Simulation summary

transition-state theory on rev-vdW-DF2//r2SCAN+rVV10 gives the reaction BuSH → SBu* + H* (by S-H scission, opening one of the surface's Si-O bonds; BuSH = butanethiol) on (101) surface of α-cristobalite SiO2 at a coverage of 4.9 OCH3 nm⁻² (1.63 nm² cell, gas at 10 Pa) (remark: this method missed its lab check on sticking probabilities; the product can fall back, so it assumes a further step that takes 1 s; with estimated vibrations) a log10 of the net turnover frequency in s⁻¹ at 150 °C, neglecting competing reactions of -29.9, a log10 of the net turnover frequency in s⁻¹ at 250 °C, neglecting competing reactions of -27.0, a log10 of the net turnover frequency in s⁻¹ at 350 °C, neglecting competing reactions of -25.1 and a log10 of the net turnover frequency in s⁻¹ at 450 °C, neglecting competing reactions of -23.7.